Computed values

compound  system  method  remark  result
(111) surface of silicon with every outermost atom terminated by a single hydrogen atom  etch step (*Si)2SiI2 + HI(g) → (*Si)SiI3 + *SiH (HI breaking the Si-Si back bond; once the site has reacted with 1 HI), in-plane cell area of 1.15 nm²  HSE06-D3(BJ)//r2SCAN+rVV10  not checked against measurements; other bonds change too  energy of reaction (infinitely separated reactants to product) 1.34 eV
m-ZrO2 (-111) slab in vacuum (P21/c, 6 cation layers)  clean film with 2 Dy on the Zr sublattice and 1 O vacancy per cell (A = 44 Å²), Dy in the cation layer nearest the vacuum  one-shot HSE06 on r2SCAN+rVV10 orbitals and geometries  not checked against measurements; the k-mesh can miss a band edge; 4f levels left out  ionization energy of the surface near the dopants 6.62 eV; ionization energy at the surface far from the dopants 7.60 eV; surface electron affinity on the side of the slab closer to the dopants 1.53 eV; electron affinity of the far surface 2.51 eV; theoretical E_gap (counting any surface states) 5.08 eV
atomic O adsorbed on Ni/Si-terminated NiSi(111) precovered with 8.6 CO per nm²  1.16 nm² cell  rev-vdW-DF2  the surface itself rearranges; the layer rearranges into a higher form than its reference, and a lower one may exist  shortest adsorbate-to-substrate O–Si bond distance 1.68 Å
beta-Ga2O3  vacancy-Zn pair (V(O)–Zn(Ga)), charge +1, on the O site with 3 Ga at 1.84 to 1.94 Å and the Ga site with 4 O at 1.84 to 1.87 Å, atom: Zn with 3 O at 1.84 to 1.86 Å, part of the defect  HSE06 ΔSCF on r2SCAN geometries  such values missed their lab check, which had only other elements  Zn 2p BE shift referenced to the zinc-on-gallium defect with charge -1 1.73 eV